DFT results

At the r²SCAN level, Ba3Al3N5 (P213) shows a bulk elastic modulus of 73 GPa.
At the r²SCAN level, Zn3SbI3 (Pmn2_1, orthorhombic) shows a net magnetic moment μ of 0.00 μB/atom.
At the r²SCAN level, a (111)-oriented Na8CaPd surface (Cmcm, orthorhombic) shows a vacuum work function of 2.90 eV.
According to r²SCAN, a (011)-oriented Bi2MnTiO6 surface (P2_1, monoclinic) (remark: may be polar) has a γ_surf of 0.81 J/m^2.
According to a thermal average over PBEsol's bands (fitted to HSE06's, with spin-orbit coupling), ordered AuGa0.5Al0.5O2 (P-3m1, trigonal) (carriers: holes) has a HSE06 hole conductivity mass m*_cond of 0.652 mₑ.
According to r²SCAN, Bi2SeS2 (R-3m, rhombohedral) has a V/N of 28.4 Å³ per atom.
According to Boltzmann equation in PET-OMat, on a structure that the potential relaxed and DFT didn't, RbAgMn3Te4 (I4_1/a, tetragonal) (temperature: 300) has a mean ratio of phonon linewidth to phonon frequency at 300 K from the Boltzmann equation with MLIP force constants of 10.20 %.
At the r²SCAN level, ordered BeGeAs1.5P0.5 (C2, monoclinic) shows a net magnetic moment μ of 0.00 μB/atom.
According to r2SCAN+DMFT at 600 K with no U on the anions, Nb6V3O11 (P1, triclinic) has a photon energy at which an insulator's DMFT absorption coefficient reaches 5 μm⁻¹ of 1.4 eV, a DMFT solar absorptance of an insulating film 200 nm thick of 70 %, an absorption coefficient at a wavelength of 633 nm from dynamical mean-field theory of 17.5 per μm and a R(633 nm) from DMFT of 38 %.
At the an independent-particle absorption spectrum (r2SCAN+rVV10, shifted to HSE06's gap) level, CsCdAs (P6_3/mmc, hexagonal) shows a computed energy of the absorption threshold above the fundamental gap of 0.01 eV, a double refraction for 589 nm light of 0.605 and a refractive index n (λ = 589 nm) of 2.91.
According to optB86b-vdW, NdMgSb2 (Pbcm, orthorhombic) (remark: 4f moments left out) has a net magnetic moment μ of 0.00 μB/atom.
According to r²SCAN, ScSiO2N (C2/m) has a computed bandgap energy of 2.63 eV.
At the r²SCAN level, Sc2GaS4 (C2/m) shows a net magnetic moment μ of 0.00 μB/atom.
According to Boltzmann equation in PET-MAD, on a structure that the potential relaxed and DFT didn't, Cs2NaV3O9 (P-6c2) (temperature: 300) has a mean ratio of phonon linewidth to phonon frequency at 300 K from the Boltzmann equation with MLIP force constants of 19.50 %.
According to r²SCAN, TcMn3Si4 (R3, rhombohedral) has a largest site-resolved magnetic moment of 2.60 μB, a μ0M of 0.88 T, an absolute spin polarisation at the Fermi level of 10 % and an energetic preference for ferromagnetism over the lowest-lying alternative ordering of 32 meV per magnetic atom.
At the r2SCAN+rVV10 level, a (121)-oriented RaZrS3 surface (Pnma, orthorhombic) shows a γ_surf of 0.76 J/m^2.